First-principles data

r2SCAN+rVV10 gives VMg3N2Se2 in Pc, #7 a formation energy from the elements of -1.28 eV per atom. r²SCAN predicts that Cr3Ca5O13 in P63/m, #176 has a theoretical density of 3.32 g/cm³, an E_compound − E_competing phases of 32 meV/atom, a cohesive energy (E_coh) of 5.43 eV per atom and a DOS at EF of 0.49 per eV per atom.